Simulation summary

Formula, Space group, System, Theory, Calculated smallest direct gap [eV]
cubic zirconium titanium oxide (Zr3TiO8), #215, "biaxial ε_∥ = -2.4%, (001) plane", DD-r2SCANH, 5.642